Simulation summary

amorphous InGaZnO4 quenched at 270 K/ps, O atom (bonded to 1 In, 2 Ga and 1 Zn; 2.78 Å from the defect) at an O vacancy holding one H (charge +1; as H on metal; the missing O was bonded to 2 In and 1 Ga; nearest metals Ga at 1.9 Å, In at 2.1 Å, In at 2.5 Å, Ga at 3.5 Å and In at 3.5 Å)
functional: HSE06 on r²SCAN geometries
remark: such values missed their lab check; a learned potential made the glass
electric quadrupole coupling constant C_Q of the O-17 nucleus: 3.27 MHz